crystal, space group, system, method, remark, result
monoclinic HfO2, P21/c, Bi on Hf's site, r2SCAN with HSE06 band edges, further charges may be stable, trap level Et − Ev (-/+) 2.03 eV; trap depth Ec − Et (-/+) 3.66 eV
Al2Ga3P3S3, Pmm2, "Cr_Ga defect, 2h position, fractional coordinates 0.5, 0.17, 0.49", HSE06, -, trap level Et − Ev (0/+) 0.08 eV; trap depth Ec − Et (0/+) 2.59 eV; trap level Et − Ev (-/0) 1.19 eV; trap depth Ec − Et (-/0) 1.48 eV; trap level Et − Ev (2-/-) 2.34 eV; trap depth Ec − Et (2-/-) 0.33 eV
Ga2AlSb3, I-4m2, Sb on Ga's site, HSE06, -, trap level Et − Ev (+/2+) 0.43 eV; trap depth Ec − Et (+/2+) 0.75 eV; trap level Et − Ev (0/+) 0.86 eV; trap depth Ec − Et (0/+) 0.32 eV
SnHgCu2S4, I-42m, Cu_Sn defect, HSE06, -, trap level Et − Ev (2-/-) 0.46 eV; trap depth Ec − Et (2-/-) 0.23 eV
VNaO2F2, P2_1, Si_V defect, r2SCAN with HSE06 band edges, -, trap level Et − Ev (+/2+) 1.55 eV; trap depth Ec − Et (+/2+) 2.31 eV
B-Ta2O5, -, Re_Ta defect, r2SCAN with HSE06 band edges, -, trap level Et − Ev (2-/-) 4.24 eV; trap depth Ec − Et (2-/-) 0.45 eV; trap level Et − Ev (3-/2-) 4.43 eV; trap depth Ec − Et (3-/2-) 0.26 eV